compound	case	theory	remark	shortest bond from adsorbate Cl to surface Ir [Å]	shortest bond from adsorbate Ge to surface O [Å]	largest change in Ge-Cl bond length on adsorption [Å]
GeCl4 adsorbed on Ir(111), with a quarter layer of O in fcc hollows (2×2)	coverage 0.98 per nm², intact	r2SCAN+rVV10	at best metastable, as a reacted form is lower in r2SCAN+rVV10	2.40	1.93	0.347